Calculations on Cd3 Se1 Te5 Zn3 (Cm) with Stillinger-Weber (force field) yield a lowest zone-center optical phonon frequency (negative if imaginary) of 48.12 cm⁻¹.
Calculations on Cd2SeTe (P3m1) with PBE+D3 yield a lowest zone-center optical phonon frequency (negative if imaginary) of 24.74 cm⁻¹.
Calculations on HgZn3S2Se2 (Pmm2) with Stillinger-Weber (force field) yield a lowest zone-center optical phonon frequency (negative if imaginary) of 63.14 cm⁻¹.
With PBE, we obtain for FeAl2 (I4/mmm) (on the lattice of RuAl2) a lowest zone-center optical phonon frequency (negative if imaginary) of 223.5 cm⁻¹.
With MACE-MPA-0 (machine-learned potential), we obtain for ordered Ga0.5Al0.5Sb (P3m1) ((11-20) plane strained biaxially by +2%) a lowest zone-center optical phonon frequency (negative if imaginary) of 51.38 cm⁻¹.
Calculations on the manganese ruthenium oxide MnRuO3 (R3c) with CHGNet 0.3.0 (machine-learned potential) yield a lowest zone-center optical phonon frequency (negative if imaginary) of 81.59 cm⁻¹.
Calculations on As1 Br1 Sn2 (Amm2) with rVV10 yield a lowest zone-center optical phonon frequency (negative if imaginary) of -66.09 cm⁻¹.
Calculations on MgF2 (Pa-3) with PBEsol yield a lowest zone-center optical phonon frequency (negative if imaginary) of 118.1 cm⁻¹, an average ε∞ of 2.104, a zero-frequency electronic refractive index (directional average) of 1.451 and a birefringence Δn (ne − no) of 0.000. As measured, MgF2 (P42/mnm) has a refractive index of 1.378 (293 K) and a size of the birefringence of 0.012 (single crystal, at 589.3 nm). As measured, MgF2 (rutile, P42/mnm) has an electronic permittivity of 1.91.
Calculations on Fe2CoPt intermetallic (Pmm2) with EAM (force field) (remark: doubtful: it relaxed to a cell whose proportions differ from the given one's by over 8%) yield a lowest zone-center optical phonon frequency (negative if imaginary) of 82.82 cm⁻¹.
Calculations on MgSiN2 (R3m) (on the lattice of MgGeN2) with PET-OMAD-S+D3(BJ) (machine-learned potential) yield a lowest zone-center optical phonon frequency (negative if imaginary) of 203.2 cm⁻¹.
With PBEsol, we obtain for Mg2 O6 Si1 Ti1 (Cm) a lowest zone-center optical phonon frequency (negative if imaginary) of 115.0 cm⁻¹, an average ε∞ of 3.472 and a zero-frequency electronic refractive index (directional average) of 1.863.
With vdW-DF-C09, we obtain for 1T-niobium ditelluride (P-3m1) ((0001) plane strained biaxially by -1.5%) a lowest zone-center optical phonon frequency (negative if imaginary) of 114.5 cm⁻¹.
Calculations on the barium titanium tantalum oxide Ba2TiTaO6 (P4/mmm) with PET-OMat-S (machine-learned potential) yield a lowest zone-center optical phonon frequency (negative if imaginary) of 98.19 cm⁻¹.
With SevenNet-0 (machine-learned potential), we obtain for indium(III) phosphate (P3_121) a lowest zone-center optical phonon frequency (negative if imaginary) of 36.68 cm⁻¹.
Calculations on ordered In0.5Al0.5N (R3m) with PBE yield a lowest zone-center optical phonon frequency (negative if imaginary) of 141.3 cm⁻¹.
With PBEsol, we obtain for the indium gallium aluminum nitride InGaAl2N4 (P-42m) ((001) plane strained biaxially by +0.5%) a lowest zone-center optical phonon frequency (negative if imaginary) of 152.1 cm⁻¹ and an average ε∞ of 5.733.
With PET-OMAD-S (machine-learned potential), we obtain for NbMoRu2 (P4/mmm) (+0.75% biaxial strain in the (100) plane) a lowest zone-center optical phonon frequency (negative if imaginary) of 92.79 cm⁻¹.
Calculations on tin antimonide (P4/mmm) (+0.75% [110] uniaxial strain) with PBE yield a lowest zone-center optical phonon frequency (negative if imaginary) of 20.51 cm⁻¹.
With SevenNet-0 (machine-learned potential), we obtain for K1 Li1 O1 S1 (P3m1) a lowest zone-center optical phonon frequency (negative if imaginary) of -45.04 cm⁻¹.
Calculations on ordered AlP0.5As0.5 (R3m) with PBE yield a lowest zone-center optical phonon frequency (negative if imaginary) of 90.37 cm⁻¹, an average ε∞ of 8.762, a zero-frequency electronic refractive index (directional average) of 2.960 and a birefringence Δn (ne − no) of 0.000.
With r²SCAN, we obtain for Al5InP6 (P31m) a lowest zone-center optical phonon frequency (negative if imaginary) of 91.14 cm⁻¹.
Calculations on CsCl-type CaTl (Pm-3m) (+2.25% shear strain between [001] and [110]) with PBE yield a lowest zone-center optical phonon frequency (negative if imaginary) of 117.4 cm⁻¹.
Calculations on copper chromium disulfide (R3m) ((0001) plane strained biaxially by +3%) with PET-OMat-S (machine-learned potential) yield a lowest zone-center optical phonon frequency (negative if imaginary) of 61.08 cm⁻¹.
Calculations on the barium strontium zirconium oxide BaSrZr2O6 (R3m) with MACE-MPA-0 (machine-learned potential) yield a lowest zone-center optical phonon frequency (negative if imaginary) of -135.0 cm⁻¹.
Calculations on CsCl-type TiRu ((110) plane strained biaxially by -1.6%) with PBE yield a lowest zone-center optical phonon frequency (negative if imaginary) of 217.2 cm⁻¹.
With PET-OMat-S+D3(BJ) (machine-learned potential), we obtain for a 2D form of hafnium diselenide a lowest zone-center optical phonon frequency (negative if imaginary) of 81.07 cm⁻¹.
Calculations on TiSiO4 (P2) (-3% uniaxial strain along [001]) with rigid-ion Morse (force field) yield a lowest zone-center optical phonon frequency (negative if imaginary) of 31.52 cm⁻¹.
Calculations on the palladium platinum iodide PdPtI4 (Pc) with LDA yield a lowest zone-center optical phonon frequency (negative if imaginary) of 40.93 cm⁻¹.
With PET-OMAD-S (machine-learned potential), we obtain for hcp hafnium (P6_3/mmc) ((10-10) plane strained biaxially by -0.75%) a lowest zone-center optical phonon frequency (negative if imaginary) of 75.83 cm⁻¹.
With GFN1-xTB (tight binding), we obtain for rhombohedral bismuth triselenide (R-3m) a lowest zone-center optical phonon frequency (negative if imaginary) of 46.19 cm⁻¹.
With GFN1-xTB (tight binding), we obtain for ordered Sn0.625Si0.375 (P3m1) a lowest zone-center optical phonon frequency (negative if imaginary) of 12.27 cm⁻¹.
With MACE-MPA-0 (machine-learned potential), we obtain for BeCrN2 (P63/mmc) a lowest zone-center optical phonon frequency (negative if imaginary) of 102.6 cm⁻¹.